Q: What does WC give for Ti3Mo5 (P4/mmm)?
A: The D(E) averaged from about 0.2 eV below to about 0.2 eV above E_F is 1.073 states/eV per atom.

Task: estimate the SCAN result for Mo7V (P4/mmm, #123).
Answer: D(E) averaged from about 0.2 eV below to about 0.2 eV above E_F 0.513 states/eV per atom